crystal & symmetry & system & method & result \\
\hline
Hf$_{2}$TiInN & P4/mmm & $\mathrm{W_{Ti}}$, 1-in-6 replacement & r2SCAN+SOC & substitution energy 1.73 eV \\
MgY$_{2}$Ag & - & thin film exposing the (110) face, around 10 Å in thickness & r²SCAN & work function 3.66 eV \\